- Si3Ge (P-4m2): r2SCAN bulk modulus 91 GPa
- monoclinic Al4GeO8 (C2/m, #12): rigid-ion Morse (force field) bulk modulus 201 GPa
- rhombohedral S4SeZn5 (R3m, #160): PET-MAD-S 1.6 (machine-learned potential) bulk modulus 72 GPa
- tetragonal CoNiPd (I4mm, #107): PBE bulk modulus 186 GPa
- InAlO3 (R3c): PBEsol bulk modulus 181 GPa
- monoclinic Mg2N4SiSn (Pc, #7): PET-OMat-S (machine-learned potential) bulk modulus 139 GPa
- orthorhombic Ge3Hf3N8 (Imm2, #44): MACE-MPA-0 (machine-learned potential) bulk modulus 168 GPa
- monoclinic Ge2HfSi2Ti (C2, #5): SevenNet-l3i5 (machine-learned potential) bulk modulus 109 GPa
- orthorhombic As2PY3 (Immm, #71): MACE-MPA-0 (machine-learned potential) bulk modulus 80 GPa
- rhombohedral Fe3GaO6 (R3, #146): PET-OMat-S (machine-learned potential) bulk modulus 188 GPa
- orthorhombic As2Ga2In2PSb (Pmm2, #25): PBEsol bulk modulus 59 GPa
- monoclinic Au4In4SbSn3 (Pm, #6): MACE-MPA-0 (machine-learned potential) bulk modulus 61 GPa